Computed values

1. Nb5WGa2 (space group P-4m2): LAK (remark: doubtful: it includes the strain energy of another functional's geometry) W3Ga–Nb3Ga mixing energy (Pm-3n endmembers as reference) 21.55 meV atom⁻¹